Computed values

Formula & Symmetry & Case & Theory & Result \\
\hline
Ca3Hf2O7 & Cmc21 & - & DFT-HSE06 & calculated band gap 6.16 eV \\
Ba3Hf2Se7 & I4/mmm & - & r²SCAN+rVV10 & shear modulus 29 GPa; Young's modulus 75 GPa \\
SrBe(AsO$_4$)F & Cc, monoclinic & - & DFT-HSE06 & calculated least direct gap 6.75 eV \\
TiNbFe$_4$ & P-3m1, trigonal & double counting: fixed, kelvin: 600 & r²SCAN+DMFT at 600 K with a fixed double counting & magnetic ions' share of the states at the poorer edge of the gap by DMFT, taken as 0 if there is no gap or a wide band sets it 0.00 % \\